{"formula": "AlCu", "sg": "R-3m", "case": "neutral Al-site vacancy, 32-atom supercell", "xc": "PBEsol", "density of states within about 0.4 eV of the Fermi level [states/eV per atom]": 0.358}
{"formula": "(010) Si3Ge2Sn surface", "sg": "Imm2", "case": "hydrogen-terminated film, 6.0 Å thick", "xc": "PW91", "electron affinity [eV]": 3.50}
{"formula": "InAlAsP", "sg": "P3m1", "case": "neutral native P interstitial, 36-atom supercell", "xc": "LDA", "remark": "doubtful", "net spin moment of the cell [μB]": 0.000, "largest spin moment on one atom [μB]": 0.000}
{"formula": "AgCuSn", "sg": "I4/mmm", "xc": "PBEsol", "volume [Å³ per atom]": 17.8}